one H2 molecule on free-standing graphene with a divacancy whose 4 rim atoms are replaced by N by rev-vdW-DF2 on r²SCAN+rVV10 geometries (remark: r2SCAN+rVV10 missed its lab check on the few such cases measured; one such state, which may not be the lowest) → energy relative to the free gas (dissociated and chemisorbed) -3.06 eV
one HCl molecule on free-standing monolayer h-BN with a six-atom hole (one ring) whose 6 rim atoms each carry one H by RPBE-D3(0) on r²SCAN+rVV10 geometries (remark: r2SCAN+rVV10 missed its lab check on the few such cases measured; partly strain, at r2SCAN+rVV10's lattice constant) → relative energy of the membrane-crossing TS (free gas + sheet = 0) 1.61 eV, Ea for membrane permeation (from the physisorbed state) 1.89 eV